Computed values

amorphous In-Ga-Zn oxide (In:Ga:Zn = 4:1:1), Ga atom (neighbours O at 1.91, 1.94, 1.97, 1.97 and 1.99 Å; nearest metal Zn at 3.00 Å), defect-free, quenched sample 5; HSE06 ΔSCF on r²SCAN geometries (remark: not checked against measurements; a learned potential made the glass); ΔE<sub>B</sub>(Ga 2p) with respect to the pristine-film Ga average: 0.17 eV